Calculated properties

According to ωB97M-V/SMD//B3LYP-D4, Si-C scission in SiF3-CH2F by H3O⁺-mediated hydrolysis in water, modelling a low-k film before or after plasma exposure (3 added explicit waters, c(etchant) = 1 mol/L, along the associative path) (remark: this method missed its lab check; probably too high, as the hydronium must stay beside the bond) has an electronic part (gas phase) of the Gibbs activation barrier at 25 °C of 174.9 kJ mol⁻¹, a solvation contribution to the Gibbs free energy of activation (implicit solvent, 25 °C) of -71.8 kJ mol⁻¹, a zero-point correction to the Gibbs free energy barrier at 25 °C of 5.3 kJ mol⁻¹, a thermal enthalpy component of the free energy barrier at 25 °C of -7.2 kJ mol⁻¹ and a -TΔS term in the Gibbs free energy barrier at 25 °C of 68.7 kJ mol⁻¹.
According to ωB97M-V/SMD//B3LYP-D4, the aqueous oxidation of the Si-H bond of SiH2(SiH3)-H (a cluster model of silicon) by H2O2 with HF (3 further explicit waters, etchant at 1 mol/L, its parts already together, multistep oxidation) (remark: this method missed its lab check) has an electronic part (gas phase) of the Gibbs activation barrier at 25 °C of 190.5 kJ mol⁻¹, a solvation contribution to the Gibbs free energy of activation (implicit solvent, 25 °C) of -83.6 kJ mol⁻¹, a zero-point correction to the Gibbs free energy barrier at 25 °C of -7.2 kJ mol⁻¹, a thermal enthalpy component of the free energy barrier at 25 °C of 4.2 kJ mol⁻¹ and a -TΔS term in the Gibbs free energy barrier at 25 °C of 36.7 kJ mol⁻¹.